First-principles data

r2SCAN+rVV10 gives anatase TiO<sub>2</sub>(001) with 5.5 O nm⁻² substituted by S, starting from the clean surface (1.28 nm² cell) (remark: the starting surface has a lower form) a number of broken back bonds in the cell of 0.

r2SCAN+rVV10 gives 4H-SiC(0001), with one H on each top Si atom, after adsorbing 4.1 HCl per nm² (0.98 nm² cell) (remark: a rebuilt layer, which a real surface needn't reach; on the hexagonally stacked one of this polytype's two terraces) a number of broken back bonds in the cell of 5.

r2SCAN+rVV10 gives initially bare NbN(100), after replacing 5.2 N per nm² by 3 F each (0.78 nm² cell) (remark: a rebuilt layer, which a real surface needn't reach; the slab may be too thin) a number of broken back bonds in the cell of 6.